compound, system, functional, remark, result
B1 lead(II) selenide, Ru_i defect, HSE, a lower state may be missing; a charge may not be stable; this method missed its lab check on levels, zero-phonon line for electron capture in charge state +2 0.53 eV; E_rel (e⁻ capture at q = +2) 0.40 eV; mean phonon energy of the q → q − 1 electron-capture transition with q = +2 15 meV; lower bound on the Huang–Rhys factor S for electron capture in charge state +2 27.8; classical electron capture barrier for charge state +2 0.01 eV
interstitial O in the SiO2/Si(110) interface region, "position 4.8 Å into a-SiO2 from interface 1, 2 Si nearest neighbours at charge 0, 2 Si nearest neighbours at charge -2, E_F at the top of the Si valence band, chemical potential set by O2 molecules", HSE, one site in one model; the defect moves or rebonds away from this site; its depth differs with its charge; not checked against measurements, "ΔE_f, charge state -1 2.16 eV"